Crystal, Symmetry, System, Theory, Result, measured
CeI₂Br₆, "C2/c, No. 15", -, r²SCAN+rVV10, average net Bader charge per Ce atom 2.03 e; average net Bader charge per I atom 0.25 e; average net Bader charge per Br atom -0.42 e, -
LaEu₂PdPt₂Pb₃, "Amm2, No. 38", -, r2SCAN, average net Bader charge per La atom 1.53 e; average net Bader charge per Eu atom 1.34 e; average net Bader charge per Pd atom -0.76 e; average net Bader charge per Pt atom -1.43 e; average net Bader charge per Pb atom -0.20 e, -
NdZnSn, P63/mmc, -, r2SCAN, average net Bader charge per Nd atom 1.45 e; average net Bader charge per Zn atom -0.38 e; average net Bader charge per Sn atom -1.07 e, -
AgCu₃Se₃, "R3̄, No. 148", -, r2SCAN, unscreened Drude plasma energy 3.16 eV; smallest eigenvalue of the unscreened plasma frequency tensor 2.37 eV; ħω of the lowest plasmon 2.05 eV; width of the transparency window above the plasmon 0.00 eV; fraction of incident sunlight absorbed by an opaque specimen 55 %; light transmittance τv of a 10 nm layer 77 %, -
K₂HgZrI₆, "R3, No. 146", -, r²SCAN+rVV10, formation energy per atom -1.14 eV per atom, -
BaBiTe₂F, "P4/nmm, No. 129", -, r²SCAN+rVV10, mass per unit volume 6.56 g/cc, -
NaAgRuCl₆, "P3̄1c, No. 163", -, HSE06, "calculated smallest direct band-gap energy Eg,dir 1.46 eV", -
Au₂InTe₄, "I4₁/amd, No. 141", -, r²SCAN+rVV10, zz component of the In electric-field-gradient tensor in its principal axis system -7.33 ×10²¹ V/m²; In quadrupolar asymmetry parameter ηQ 0.00; In quadrupolar coupling magnitude 137 MHz; In NQR frequency ν_NQR (highest line) 22.8 MHz; zz component of the Te electric-field-gradient tensor in its principal axis system -25.2 ×10²¹ V/m²; Te quadrupolar asymmetry parameter ηQ 0.57, -
BiO2, P42/mnm, -, HSE06, bandgap calculated with spin–orbit coupling (SOC) 0.00 eV, "BiO2 (monoclinic, C2/c): optical gap 2.0 eV (powder, UV-Vis diffuse reflectance)"
ZrMnAu₄, "P4/mmm, No. 123", -, r2SCAN, mean Bader basin volume V_Bader of Zr 13.2 Å³; mean Bader basin volume V_Bader of Mn 11.3 Å³; mean Bader basin volume V_Bader of Au 20.7 Å³, -
Sc₄SnGeC, "Cmcm, No. 63", -, r2SCAN, "ωp 1.07 eV; rms electron group velocity at EF 3.48 ×10⁵ m/s; bulk resistivity × electron mean free path 163 ×10⁻¹⁶ Ω m²; ωp,min 0.93 eV; Drude plasma energy (maximum over directions) 1.29 eV; best-axis ρλ 128 ×10⁻¹⁶ Ω m²", -
Mg₅Ni, "Pmma, No. 51", -, r2SCAN, ratio of absorption cross-section to particle volume for a small sphere suspended in water at wavelengths of 400 to 700 nm 9.9 μm²/μm³; ratio of absorption cross-section to particle volume for a small sphere suspended in water at wavelengths of 700 to 1350 nm 2.9 μm²/μm³, -
Cs2AgPu3O12, R-3m, -, r²SCAN+U, total magnetic moment per atom 0.06 Bohr magnetons per atom, -
Rb₂CaMnF₆, "Fm3̄m, No. 225", -, r²SCAN+U, mean atomic spin moment of manganese including its induced spin density 5 μ_B, -
Hf₂Cu₂Be₁₅, "R3̄m, No. 166", -, r2SCAN, DOS at the Fermi level (SOC included) 0.21 per eV per atom; cohesive energy with SOC 4.28 eV per atom, -
LuBr₃ (lutetium tribromide), "R3̄, No. 148", -, r²SCAN+rVV10 shifted to the HSE06 gap, "direct absorption edge (α = 1 μm⁻¹) 5.50 eV; calculated optical absorption onset relative to Eg 0.30 eV; direct absorption edge (α = 10 μm⁻¹) 5.70 eV; α at 589 nm (direct transitions only) 0.00 per μm; ideal solar cell efficiency η (thickness L = 0.5 μm, direct absorption) 0.0 %", -
ZnGaAlSe₄, "I4̄, No. 82", -, r2SCAN, cell volume per atom 24.2 Å^3/atom, -
Y₃RuIn₃Si₂, "P6̄2m, No. 189", -, r2SCAN, unscreened Drude plasma energy 2.33 eV; smallest eigenvalue of the unscreened plasma frequency tensor 2.17 eV; ħω of the lowest plasmon 13.78 eV; fraction of incident sunlight absorbed by an opaque specimen 51 %; light transmittance τv of a 10 nm layer 23 %; spectral extent of optical hyperbolicity 0.00 eV, -
ZrSnPo, "P4/nmm, No. 129", -, r²SCAN+rVV10, "ε″ (interband, 0.5 eV) 8.4; ε″ (interband, 0.75 eV) 8.6; ε″ (interband, 1 eV) 14; ε″ (interband, 1.25 eV) 16; ε″ (interband, 1.5 eV) 17; ε″ (interband, 2 eV) 23", -
C17H18N2O, P-1, -, r²SCAN+rVV10, 2p orbital population per N atom (occupied states) 3.5; barycentre of the filled part of the N 2p band referenced to the valence band edge Ev -3.79 eV, -
La8P3Se5, R-3m, -, r²SCAN+rVV10, ρ × λ (worst axis) 29.0 ×10⁻¹⁶ Ω m², -
CsTe4, P21/c, -, r²SCAN+rVV10, 5p orbital population per Cs atom (occupied states) 6.0; barycentre of the filled part of the Cs 5p band referenced to the valence band edge Ev -9.00 eV; 5s orbital population per Te atom (occupied states) 1.9; barycentre of the filled part of the Te 5s band referenced to the valence band edge Ev -11.24 eV; 5p orbital population per Te atom (occupied states) 4.2; barycentre of the filled part of the Te 5p band referenced to the valence band edge Ev -2.80 eV, -
Ta₂WCo₉, "P4/mmm, No. 123", -, r2SCAN, magnetization 0.37 T; P(EF) -86 %, -
Cu₆FeGeS₈, "F4̄3m, No. 216", -, r2SCAN, 3d orbital population per Cu atom (occupied states) 9.6; occupied Cu 3d band centre relative to EF -2.33 eV; 3d orbital population per Fe atom (occupied states) 6.2; occupied Fe 3d band centre relative to EF -3.77 eV; 4s orbital population per Ge atom (occupied states) 1.3; occupied Ge 4s band centre relative to EF -10.55 eV, -
Sc₂W₃O₁₂ (scandium tungstate), "P2/c, No. 13", -, r²SCAN+SOC, valence-band spin splitting 0.00 meV; α (VB spin splitting) 0.00 eV Å; spin-splitting energy ΔE (CB) 0.00 meV; spin-splitting coefficient αCB 0.00 eV Å, -
GaSbO₄ (gallium antimonate), "Cmmm, No. 65", 121Sb nuclear gamma resonance (NGR) spectrum, r2SCAN, chemical isomer shift of antimony with respect to InSb 8.26 mm/s; Sb quadrupole coupling constant -4.31 mm/s; zz component of the Sb electric-field-gradient tensor in its principal axis system 9.83 ×10²¹ V/m²; Sb quadrupolar asymmetry parameter ηQ 0.90, -
In₆Br₅Cl, "Immm, No. 71", -, r²SCAN+rVV10, formation energy per atom -0.73 eV per atom, -
La₂Ni₃AgSn₄, "P4̄m2, No. 115", -, r2SCAN, spectral position of the reflectivity minimum 410 nm; reflectivity at the dip wavelength 38 %, -
Er₂Pd₂Pb, "P4/mbm, No. 127", -, r2SCAN, 11 component of the elastic stiffness tensor in Voigt notation 140 GPa; 12 component of the elastic stiffness tensor in Voigt notation 72.9 GPa; 13 component of the elastic stiffness tensor in Voigt notation 75.5 GPa; 33 component of the elastic stiffness tensor in Voigt notation 125 GPa; 44 component of the elastic stiffness tensor in Voigt notation 35.5 GPa; 66 component of the elastic stiffness tensor in Voigt notation 32.8 GPa, -
Nb(S₂)(P₂S₆), "Cmce, No. 64", -, r²SCAN+rVV10 shifted to the HSE06 gap, "calculated optical absorption onset relative to Eg 0.19 eV; direct absorption edge (α = 10 μm⁻¹) 3.42 eV; α at 589 nm (direct transitions only) 0.00 per μm; ideal solar cell efficiency η (thickness L = 0.5 μm, direct absorption) 8.1 %", -
Cs2UAs2S6, C2/m, -, r²SCAN+rVV10, zz component of the As electric-field-gradient tensor in its principal axis system -20.0 ×10²¹ V/m²; As quadrupolar asymmetry parameter ηQ 0.42; As quadrupolar coupling magnitude 150 MHz; As NQR frequency ν_NQR (highest line) 77.3 MHz, -
CaZn₂As₂, "P3̄m1, No. 164", -, r2SCAN, bulk modulus B0 65 GPa, -